With ωB97X-D3(BJ), we obtain for the gas-phase protonolysis TS for Ta(CH3)(NH2)2Cl2 + NH3 → Ta(NH2)3Cl2 + CH4 (singlet path) a breaking Ta–C bond length of 2.49 angstrom, a MBO(Ta–C) for the breaking bond of 0.48, a breaking H–N bond length of 1.31 angstrom, a MBO(H–N) for the breaking bond of 0.41, an interatomic distance R(Ta-N) of the incipient bond of 2.16 angstrom and a Mayer bond order of the forming Ta-N bond of 0.71. With ωB97X-D3(BJ), we obtain for the gas-phase protolysis TaCp(CO)4 + N2H4 → Ta(NH2NH)(CO)4 + CpH a distance between the Ta and C atoms of the reacting bond in the first reactant of 2.39 angstrom, a Mayer's bond order for the reacting tantalum-carbon bond in the first-listed reactant of 1.89, a Hirshfeld atomic charge on tantalum in reactant 1 of 0.17 e, a length of the hydrogen–nitrogen bond that reacts in the second reactant of 1.02 angstrom and a MBO(H–N) for the reacting bond in the second reactant of 0.99. Calculations on the reactant complex of the gas-phase protolysis Ta(CH3)3Cl2 + HBr → Ta(CH3)2BrCl2 + CH4 (singlet) with ωB97X-D3(BJ) yield a r_Ta–C (bond cleaved in the reaction) of 2.14 angstrom, a MBO of the Ta–C bond that breaks in the reaction of 1.12, a r_H–Br (bond cleaved in the reaction) of 1.42 angstrom, a MBO of the H–Br bond that breaks in the reaction of 0.95, a r_Ta–Br (bond formed during the reaction) of 4.13 angstrom and a Mayer bond order of the Ta–Br bond formed in the reaction of 0.06.